We ran r2SCAN on Fe2TaTi3 (P4/mmm) and found that its interband part of Im ε(ω) at a photon energy of 3 eV is 23 and its interband part of Im ε(ω) at a photon energy of 5 eV is 12.
We ran r²SCAN+rVV10 shifted to the HSE06 gap on BiCa2Ba2PO (I4mm) and found that its calculated absorption threshold measured from the band-gap energy is 0.02 eV, its direct optical absorption onset E_onset at 10 μm⁻¹ is 2.56 eV, its α at 589 nm (direct transitions only) is 6.7 per μm and its η_max of an ideal 0.5 μm thick solar cell (direct transitions only) is 27.2 %.
We ran r2SCAN on Au2Pd6Ti (C2/m) and found that its color coordinate L* is 85, its CIELAB red-green coordinate a* is -1, its CIELAB b* is 2 and its metric chroma C*ab is 3.
When Zn5AuLa2 (Cmcm) is calculated with r2SCAN, the Re εr at 633 nm wavelength is -7.2 and the ε″(633 nm) is 17.